DFT results

formula	symmetry	case	functional	remark	⁴⁷Ti quadrupolar coupling constant [MHz]
tetragonal SrTiO3	I4/mcm	Co on Ti's site, charge -2, spin 3/2, about Ci symmetry, nucleus: Ti with 6 O at 1.81 to 2.05 Å, 3.86 Å from the atom with the most spin, mean of 4 alike	PBEsol on HSE06 geometries	not checked against measurements; some of the distortion may be the host's own	-17.8
rutile TiO2	-	Va_O-Mg_Ti pair, charge -1, spin 1/2, about C1 symmetry, nucleus: Ti with 6 O at 1.91 to 2.03 Å, 3.53 Å from the atom with the most spin, mean of 2 alike	PBEsol on HSE06 geometries	not checked against measurements	-11.9